Simulation summary

According to r²SCAN, Zn-site Fe (Fe_Zn) in kesterite CZTS (1 in 4) has a substitution energy of 0.83 eV.